| crystal | symmetry | case | theory | remark | result |
|---|---|---|---|---|---|
| gas-phase reaction SnF3(OH) → SnF2(OH) + F | - | - | ωB97M-V//PBE0-D3(BJ) | - | bond dissociation enthalpy at 298 K 450.7 kJ/mol; Gibbs energy of reaction at 298 K and 1 bar 408 kJ/mol; Gibbs energy of reaction at 500 K and 1 bar 379 kJ/mol; Gibbs energy of reaction at 700 K and 1 bar 349 kJ/mol |
| a-SiO2 slab with 4.1 surface OH per nm² | - | trimethylamine adsorbed, 1.45 nm² supercell | r2SCAN+rVV10 | one patch of a glass that a learned potential made; the slab has a lower form | change in the cell's dipole moment on adsorption (positive if its positive end points outward) 0.34 e Å; zero-point correction to the adsorption energy 0.02 eV |
| bare Ru(0001) | - | reaction [C4H9S]* + Ru(cymene)(chd) → [C4H9S]Ru(cymene)* + chd (Ru(cymene)(chd) = (1,3-cyclohexadiene)(p-cymene)ruthenium) at a full inhibitor layer of butanethiol (bound by BuSH → C4H9S* + ½ H2; 5.7 per nm²), less one molecule per cell,, 1.57 nm² cell, gas at 10 Pa | transition-state theory on optB88-vdW//r2SCAN+rVV10 | not checked against measurements; from a constrained structure, not a true saddle; its electronic state is in doubt; with estimated vibrations | log10 of the rate constant of the reaction from the adsorbed state in s⁻¹ (250 °C) -33.5 |
| amorphous InGaZnO4 of low density (5.24 g/cm³) | - | O atom (bonded to 1 In and 2 Ga; 3.59 Å from the defect) at interstitial H (charge +1; as a hydroxyl; nearest metals Ga at 2.4 Å, Ga at 2.5 Å, Ga at 2.5 Å, Ga at 2.6 Å and Zn at 2.8 Å) | HSE06 on r2SCAN geometries | such values missed their lab check; a learned potential made the glass | quadrupole coupling C_Q of ¹⁷O 4.32 MHz |
| gas-phase reaction AlH2(MeCp) → AlH + MeCpH | - | MeCpH: 1-methylcyclopentadiene | ωB97M-V//PBE0-D3(BJ) | this method missed its lab check on main-group barriers; a bond opens before this saddle, over an unknown barrier | activation enthalpy at 298 K (one step) 219.9 kJ/mol |
| gaseous CH3CHNNNCH(CH3)2 | - | - | ωB97M-V//ωB97X-D3(BJ) | not checked against measurements | adiabatic electron affinity 0.13 eV |
| first transition state in the aqueous cleavage of the Si-Si bond of SiH2(OH)-Si(SiH3)2GeH3 (a cluster model of SiGe) by OH⁻ | - | 3 further explicit waters, etchant at 1 mol/L, associative path; at this point: Si-O forms | B3LYP-D4/C-PCM | - | Si-Si distance (bond to the leaving group) 2.345 Å; magnitude of the imaginary frequency 128 cm-1; Si-O distance (forming bond) 2.449 Å; angle between the forming bond and the bond to the leaving group 82 degrees |
| polar orthorhombic (Pca21) HfO2 with Sr on 3.12% of the cation sites and compensating vacancies on 1.56% of the O sites | - | (001) film at -1% biaxial strain, one quasi-random Hf31SrO63 cell, uniform polarization reversal with oxygen crossing the cation planes, through Pbcm | r2SCAN+rVV10 | not checked against measurements | switching barrier 156.9 meV per formula unit; energy of the reversed state relative to the start, with the dopants left in place -0.1 meV per formula unit; spontaneous polarization (half the charge switched along c) 65.0 μC/cm² |
| otherwise H-terminated Si(110) | - | band of the bend of SiH bonded to Ge and two Si (2 modes per cell) at the reacting site before the step Si2H6(g) → Si2H5* + H* (at two bonded surface atoms (bare Ge and bare Ge)), cell area 1.3 nm² | r2SCAN+rVV10 | - | harmonic wavenumber of the band's lowest mode 609 cm-1; harmonic wavenumber of the band's highest mode 639 cm-1 |
| ZnO (zinc monoxide) | - | lead-for-zinc substitution, charge 0, atom: O with 4 Zn at 1.98 to 2.00 Å, 3.3 Å from the defect | r2SCAN ΔSCF | such values missed their lab check | core-level O 1s binding-energy shift (relative to the perfect crystal) 0.10 eV; initial-state part of the O 1s shift (relative to the perfect crystal) 0.16 eV; final-state (screening) part of the O 1s shift (relative to the perfect crystal) -0.06 eV |
| gaseous AlCp | - | name: (cyclopentadienyl)aluminium | binary-encounter-Bethe (BEB) theory on Hartree-Fock orbitals with an ωB97M-V threshold | not checked against measurements | electron-impact ionization rate coefficient (Maxwellian electrons, kT = 2 eV) 1.1e-15 m³/s; electron-impact ionization rate coefficient (Maxwellian electrons, kT = 3 eV) 6.3e-15 m³/s; electron-impact ionization rate coefficient (Maxwellian electrons, kT = 5 eV) 3e-14 m³/s; electron-impact ionization rate coefficient (Maxwellian electrons, kT = 10 eV) 1.2e-13 m³/s |
| wurtzite ZnO doped with 25% Mg on the cation sites | - | stress-free, Zn36Mg12O48 SQS supercell, one configuration, monodomain | DFT (LDA) | not checked against measurements | piezoelectric constant e33 1.40 C/m²; piezoelectric constant e31 -0.68 C/m²; piezoelectric constant e15 -0.51 C/m²; piezoelectric constant e31,f of a clamped film -1.44 C/m² |
| XeF2 adsorbed on W(110), with half a layer of O in threefold hollows (2×1) | - | coverage 0.88 per nm², reacted: split into Xe (unbound) and 2 × F (on W), 2 Xe-F bonds opened | r2SCAN+rVV10 | - | nonlocal dispersion term of the adsorption energy -0.36 eV |
| dissociation of adsorbed CHNCH into adsorbed HCN and CH on the Si-terminated (112) surface of tetragonal MoSi2 | - | - | r2SCAN+rVV10//rev-vdW-DF2 | not checked against measurements; the surface itself rearranges | reaction energy (each species adsorbed separately) -1.00 eV |
| Au1 Y1 | No. 63 | DFT-r2SCAN optimised structure, a_0 < c_0 < b_0 | DFT (PBEsol) | - | mean Fermi velocity 4.53 ×10⁵ m/s |
| reaction Hf(N(CH3)2)2* → Hf(CH3NCH2)(N(CH3)2)* + H* on Hf/N-terminated HfN(100) | - | - | r2SCAN+rVV10//rev-vdW-DF2 | the same calculation in rev-vdW-DF2 missed its lab check; the program warned about an electronic state; the barrier may be too low, as DFT didn't follow the whole path | activation barrier from the adsorbed reactant 0.57 eV |
| HfO2:Al (Pca2₁, 12.5% cation-site substitution, 3.12% of O sites vacant for charge balance) | - | (111) epitaxial film, 0% biaxial strain, alloy modeled by one Hf28Al4O62 SQS | r2SCAN+rVV10 | a more distorted form of the stress-free polar phase is lower | density 9.680 g/cm³; effective polar phonon frequency 286 cm-1 |
| carbon–vanadium neutral-atom pair in isolation | - | collision treated classically, repulsive wall only, lowest state found, as a function of relative translational energy | scalar-relativistic r2SCAN | not checked against measurements | momentum-transfer cross section (at 100 eV) 1.85 Å²; momentum-transfer cross section (at 300 eV) 1.08 Å²; momentum-transfer cross section (at 1000 eV) 0.479 Å²; momentum-transfer cross section (at 3000 eV) 0.191 Å² |
| splitting of surface-bound CHOH into surface-bound HCO and one hydrogen adatom on the (001) face of beta-Mo2N terminated by molybdenum and nitrogen | - | - | rev-vdW-DF2 | this method missed its lab check; the program warned about an electronic state | activation barrier from the adsorbed reactant 0.62 eV |
| amorphous oxide with a metal composition of In:Ga:Zn = 1:1:2 | - | O atom (neighbours Ga at 1.89 Å (which has 5 O), Zn at 1.97 Å (4 O), Zn at 2.08 Å (5 O), In at 2.18 Å (5 O)), defect-free, melt-quenched sample 4, broadened by 1 eV, energy scale aligned to the experimental peak of ZnO | r2SCAN with half a core hole | such values missed their lab check; a learned potential made the glass | onset of the O K-edge absorption (where the cross-section reaches 0.25 Mb) 531.85 eV; centroid of the O K-edge absorption (over 528 to 548 eV) 539.15 eV; peak energy of the O K-edge absorption (1st of 3 peaks) 535.5 eV; peak energy of the O K-edge absorption (2nd of 3 peaks) 539.2 eV; peak energy of the O K-edge absorption (3rd of 3 peaks) 541.6 eV |
| electron-attachment-induced cleavage of vapor-phase RuH2F into neutral RuHF and the atomic hydrogen anion | - | - | CCSD(T)//ωB97X-D3(BJ) | not checked against measurements; a species has a lower, rearranged form; a ground state's spin is unsure | thermochemical threshold energy at 0 K 1.57 eV |
| β-Si3N4 (0001) with surface densities of 6.0 nm⁻² for NH2 and 6.0 nm⁻² for NH | - | F atom (in F5Mo; bonded to Mo; 2.1 Å above the adsorbate-free surface's top heavy atom; one of 4 alike) of reacted MoF6 (split into F5H2MoN (with NH2 from the slab, with no bond to the surface) and F (on Si)), 0.67 nm⁻² coverage | HSE06 ΔSCF on r2SCAN+rVV10 geometries | not checked against measurements; other products may be lower; less sure, as electrons probably drifted into a level that the hole pulls down | core-level F 1s binding-energy shift (relative to F bonded to Mo in gaseous MoF6) -4.16 eV |
| amorphous oxide with a metal composition of In:Ga:Zn = 1:1:4 | - | O atom (bonded to 1 In and 3 Zn; 3.34 Å from the defect) at an O vacancy (charge +2; the missing O was bonded to 1 In and 3 Zn; nearest metals Zn at 2.4 Å, Zn at 2.4 Å, Zn at 2.4 Å, In at 2.6 Å and Zn at 3.1 Å) | LAK on r2SCAN geometries | such values missed their lab check; a learned potential made the glass; includes a lasting rearrangement of the glass | quadrupole coupling C_Q of ¹⁷O -2.27 MHz |
| zinc-blende InAs | F-43m | O on As's site, charge +1, no free-carrier scattering, 1e20 defects/cm³, 300 K, relaxation-time approximation | r2SCAN + T-matrix and Boltzmann transport | this method missed its lab check on dopants that give free carriers; the defect's scattering is probably a little low; the host's gap nearly or wholly closes in this functional; rough, as an atom is too loosely held to be harmonic | phonon frequency (below which 50% of the heat is carried) 1.4 THz; phonon mean free path (below which 50% of the heat is carried) 51 nm |